Computed values

[DFT (r2SCAN)] La2NiCuC (P4/mmm): average interband dielectric loss factor ε″ over the 800–2500 nm band = 24
[DFT (r2SCAN)] BaMg2PdZn (P4/mmm): average interband dielectric loss factor ε″ over the 800–2500 nm band = 11
[DFT (r2SCAN)] YSc2Ru (P4/mmm): average interband dielectric loss factor ε″ over the 800–2500 nm band = 35
[DFT (r2SCAN)] La4Rh3Ga (Pmm2): average interband dielectric loss factor ε″ over the 800–2500 nm band = 39